We ran DFT-HSE06 on threefold-coordinated Ge atom bonded to two Ge and one O, close to the SiO2/Ge(001) interface (0.6 Å into the Ge from interface 1, total charge +1, reaction: Ge-H + H in a bond of the channel → bare Ge + H2) (remark: one path at one site in one model; an end point may not be fully relaxed; not checked against measurements) and found that its reactant-state energy measured from the separated neutral dangling bond, H2 in vacuum and a hole at the valence band maximum of germanium is 0.03 eV.
When the 24 In atoms in amorphous phase of InGaZnO4 (3 K/ps quench) (quenched sample no. 1, free of defects) is calculated with LAK on r²SCAN geometries (remark: such values missed their lab check, which had only other elements; a learned potential made the glass), the mean absolute ¹¹⁵In NQCC (C_Q) over all In nuclei is 204 MHz, the mean abs(C_Q) of ¹¹⁵In (11 sites, In–O CN = 5) is 232 MHz and the mean abs(C_Q) of ¹¹⁵In (12 sites, In–O CN = 6) is 179 MHz.
We ran r²SCAN+rVV10 on the reaction Si-O + H2O → Si-OH + H-O of one molecule with one Si-O bond in Y2Si2O7 (amorphous) (at a 1.66 Å scissile bond chosen as representative, where the attacked silicon has 4 O ligands and the leaving oxygen binds 1 Si and 2 Y at 99° and 126° to the bond) (remark: not checked against measurements; a learned potential made the glass; other bonds change too; the search is unsure in glasses with a metal) and found that its pre-reaction complex (PRC) formation energy from the free gas molecule and the empty glass host is 0.52 eV.
When the bimolecular gas-phase exchange SiF4 + Al(CH3)2Cl → SiClF3 + Al(CH3)2F is calculated with transition-state theory with Eckart tunneling on r²SCAN-D4//ωB97X-D3(BJ) (remark: not checked against measurements), the log₁₀[k_∞(100 °C)/(cm³ molec⁻¹ s⁻¹)] is -17.4, the log₁₀[k_∞(200 °C)/(cm³ molec⁻¹ s⁻¹)] is -16.8, the log₁₀[k_∞(300 °C)/(cm³ molec⁻¹ s⁻¹)] is -16.4 and the log₁₀[k_∞(400 °C)/(cm³ molec⁻¹ s⁻¹)] is -16.1.
When the reaction Hf(OtBu)4 → C16H35HfO4* + H* (by C-H scission; Hf(OtBu)4 = tetrakis(tert-butoxo)hafnium) at a full inhibitor layer of butylphosphonic acid (bound by BuPO3H2 → PC4H10O3* + ½ H2; 5.4 per nm²), less one molecule per cell, on clean Cu(111) surface (surface cell area 1.48 nm², p = 10 Pa) is calculated with transition-state theory on r²SCAN+rVV10 (remark: not checked against measurements; a surface atom is drawn up, over an unknown barrier; from a constrained structure, not a true saddle; the final products' energy is unknown; the inhibitors move aside, over an unknown barrier; the reference layer relaxed to a lower form; with estimated vibrations), the lg(r_net / s⁻¹) per site, competing pathways excluded, T = 150 °C is -35.4, the lg(r_net / s⁻¹) per site, competing pathways excluded, T = 250 °C is -29.7 and the lg(r_net / s⁻¹) per site, competing pathways excluded, T = 350 °C is -25.8.
When gas-phase fragmentation of the RuO(OH)⁻ anion to O⁻ and neutral Ru(OH) is calculated with ωB97M-V//ωB97X-D3(BJ) (remark: not checked against measurements; unsure, as CCSD(T) disagrees; a ground state's spin is unsure), the ΔE of dissociation at 0 K is 5.16 eV.
When a free-standing 0.61 nm diameter [10-10] nanowire of Ru in P63/mmc (10 atoms per repeat) is calculated with PBEsol on rescaled r²SCAN geometries (remark: functionals differ widely on its moments), the g(E_F), electronic density of states per atom at the Fermi level is 1.59 states/(eV atom).
We ran optB88-vdW//rev-vdW-DF2 on the reaction Mo(acac)3(g) + 9 HCOOH(g) → Mo(s) + 24 CO(g) + 39/2 H2(g) (acac: acetylacetonate) (remark: this method missed its lab check, putting depositions too far uphill) and found that its reaction energy (electronic) is 31.16 eV, its Gibbs free energy of reaction at 200 °C and 1 bar partial pressure of each gas is 3.53 eV, its Gibbs free energy of reaction at 300 °C and 1 bar partial pressure of each gas is -1.14 eV and its Gibbs free energy of reaction at 400 °C and 1 bar partial pressure of each gas is -5.82 eV.
When a Ta atom (bonded to 5 N) of intact adsorbed Ta(NMe2)5 on p(2×2) asymmetric-dimer reconstruction of clean Si(100) (at a coverage of 0.85/nm²) is calculated with r²SCAN+rVV10 (remark: partly dissociated, with a bond stretched by over 18%; at best metastable, as a reacted form is lower), the shortest Ta–N bond length is 1.93 Å, the largest bond length d(Ta–N) is 2.47 Å and the height h above the top non-H atom of the adsorbate-free slab is 2.8 Å.
We ran DD-PBE0 on interstitial hydrogen in amorphous indium gallium oxide (In:Ga = 3:1) (structure 4, 180 atoms per cell) (remark: a learned potential made the glass; the activation energy is too high, to judge by measurements) and found that its macroscopic migration barrier, highest saddle on the easiest long-range path minus deepest-site energy, q = +1 is 1.15 eV.
When an N atom (in C6H18HfN3; bonded to 2 C and Hf; one of 2 alike) of the adsorbed product of the step Hf(NMe2)4 → Hf(NMe2)3* + NMe2* on bare hexagonal La2O3(0001) (coverage 0.83 per nm²) is calculated with PBEsol ΔSCF on r²SCAN+rVV10 geometries (remark: its lab check passed, but had no case like this; the product may have lower forms; a little less sure, as it converged slowly), the N 1s XPS peak position on a binding-energy scale zeroed at the adsorbate-free surface's vacuum level and calibrated with one measured line is 401.67 eV.
We ran ωB97M-V/C-PCM//B3LYP-D4 on Si–N hydrolysis at Si(OH)2-NH in cyclic Si(OH)2NH(SiH2NH)2 (silicon nitride cluster model, aq, H3PO4-assisted) (plus 3 explicit H2O, etchant conc. 1 M, proceeding associatively) (remark: this method missed its lab check) and found that its fourth transition-state free energy with respect to infinitely separated reactants (silicon–nitrogen bond cleavage, 25 °C) is 41.5 kJ/mol and its G(product complex) − G(separated reactants) at 25 °C is -19.4 kJ/mol.
When a pair of neutral S and Bi atoms in vacuum (head-on impact, CM-frame energies, lowest electronic state obtained) is calculated with scalar-relativistic r²SCAN (remark: not checked against measurements; lacks spin-orbit coupling, which matters here), the distance of closest approach at 1 eV is 1.842 Å, the distance of closest approach at 3 eV is 1.773 Å, the distance of closest approach at 10 eV is 1.624 Å, the distance of closest approach at 30 eV is 1.413 Å and the distance of closest approach at 100 eV is 1.123 Å.
We ran a collision-limit estimate on ωB97M-V//PBE0-D3(BJ) with Lindemann falloff on the gas-phase reaction SiH3OC(CF3)(CHC(CF3)(O)) → SiH2OC(CF3)(CHC(CF3)(O)) + H (remark: not checked against measurements) and found that its upper bound on the rate constant as log10(k/s⁻¹), 300 °C, 100 Pa N2 is 0.3.
We ran ωB97M-V//ωB97X-D3(BJ) on gaseous HfCl3 and found that its ground-state multiplicity is 2.
When a surface Ti atom (bonded to 8 Si, and to C of the adsorbate; level with the adsorbate-free surface's top heavy atom) beside intact adsorbed C2H6 on clean (001)-oriented C54 TiSi2 surface (at a coverage of 0.64/nm²) is calculated with PBEsol ΔSCF on r²SCAN+rVV10 geometries (remark: its lab check passed, but had no case like this; the thin slab distorts; the surface is metastable, as it has a lower form), the XPS chemical shift of Ti 2p3/2 from the substrate component is 0.50 eV.
We ran transition-state theory on ωB97M-V//r²SCAN+rVV10 on the reaction N-H* + HfCp2Cl2 → N-Hf(C5H5)2Cl* + HCl (HfCp2Cl2 = dichlorobis(cyclopentadienyl)hafnium) at a full inhibitor layer of acetylacetone (enol) (bound by Hacac + NH2* → C5H7O2* + NH3; 3.4 per nm²), less one molecule per cell, on a-Si3N4 slab terminated by NH2 (4.3 nm⁻²) and NH (4.3 nm⁻²) (surface cell area 1.16 nm², p = 10 Pa) (remark: not checked against measurements; from a constrained structure, not a true saddle; its edge-sharing tetrahedra may be unusually reactive; one patch of a glass that a learned potential made; the products lie above the transition state; the slab has a lower form; with estimated vibrations) and found that its lg(r_net / s⁻¹) per site, competing pathways excluded, T = 150 °C is -21.2, its lg(r_net / s⁻¹) per site, competing pathways excluded, T = 250 °C is -17.6 and its lg(r_net / s⁻¹) per site, competing pathways excluded, T = 350 °C is -15.1.
When the complex formation equilibrium NH3 + [Mn(NH3)2(H2O)4]²⁺ ⇌ [Mn(NH3)3(H2O)3]²⁺ + H2O in aqueous medium is calculated with ωB97M-V/C-PCM//B3LYP-D4 with no outer waters (remark: the same calculation in ωB97M-V/SMD missed its lab check), the decadic logarithm of the complexation constant at 25 °C is 2.1.
We ran ωB97X-D3(BJ) on the gas-phase reaction Hf(CH3O)(MeCp)2(CH3) + Si(NH2)4 → Hf(NHSi(NH2)3)(MeCp)2(CH3) + CH3OH (second reactant: a molecular model of an amino group; surface modeled: silicon nitride) and found that its ΔS‡(298 K, 1 bar) relative to separated reactants on the singlet surface is -209.0 J/(mol K) and its ΔZPE‡ (singlet, relative to separated reactants) is 0.0 kJ/mol.
We ran ωB97M-V//ωB97X-D3(BJ) on the reactant complex of the gas-phase ligand exchange MoO2Br2 + Al(N(CH3)2)3 → MoO2(N(CH3)2)Br + Al(N(CH3)2)2Br (singlet) (remark: not checked against measurements) and found that its relative enthalpy at 298 K (vs. separated reactants) is -124.4 kJ/mol.
We ran HSE06 ΔSCF on r²SCAN+rVV10 geometries on a C atom (bonded to 3 H and N; one of 4 alike) of intact adsorbed SiMe2(NMe2)2 on hydroxylated (-111) face of monoclinic-phase HfO2 bearing 2.3 terminal and 2.3 bridging OH groups per square nanometer (at a coverage of 0.76/nm²) (remark: not checked against measurements) and found that its C 1s BE shift referenced to C attached to 3 H and one N in BDMADMS vapor is -0.49 eV.
When a substitutional indium impurity at the germanium site (InGe) in orthorhombic germanium selenide (chemical potentials referenced to the elemental phases) is calculated with DFT-HSE06 (remark: not checked against measurements), the defect formation energy with E_F halfway between the VBM and CBM is -0.24 eV, the stable charge state q at midgap E_F is -1 e, the defect formation energy at the valence band maximum (q = +1) is -0.34 eV, the defect formation energy at the valence band maximum (q = 0) is -0.04 eV and the defect formation energy at the valence band maximum (q = -1) is 0.44 eV.
We ran scalar-relativistic ωB97M-V on a pair of neutral Ga and Tl atoms in vacuum (pair energy minus the sum of the isolated-atom energies, lowest state found) (remark: not checked against measurements; lacks spin-orbit coupling, which matters here) and found that its pair potential V(r) at r = 1.1 Å is 133.7 eV, its pair potential V(r) at r = 1.2 Å is 84.64 eV, its pair potential V(r) at r = 1.3 Å is 54.07 eV, its pair potential V(r) at r = 1.4 Å is 34.75 eV, its pair potential V(r) at r = 1.5 Å is 22.35 eV and its pair potential V(r) at r = 1.6 Å is 14.30 eV.
When the etch reaction MgF2(s) + 2 CO(g) → MgF2(CO)2(g) of bulk MgF2 crystal in P42/mnm is calculated with rev-vdW-DF2//r²SCAN+rVV10 (remark: only r2SCAN+rVV10 has a lab check's verdict), the overall reaction energy per removed atom is 3.03 eV.